DFT results

When interstitial N at the Σ7 (321)[-111] symmetric tilt grain boundary in CsCl-type NiAl (one solute atom per 0.92 nm²) is calculated with DFT-PBEsol (remark: not checked against measurements), the segregation energy from an interstitial site in bulk NiAl (negative if bound) (most stable site) is -1.09 eV.